Computed values

Formula; Case; Functional; Remark; Lowest formation energy plus long-range migration barrier (charge +1) [eV]
H interstitial in amorphous In-Ga-Zn-O (In:Ga:Zn = 4:1:1); averaged across samples, EF at the CBM, relative to half the H2 energy; HSE06 (relaxed in HSE06); "a learned potential made the glass; the activation energy is too high, to judge by measurements"; -0.06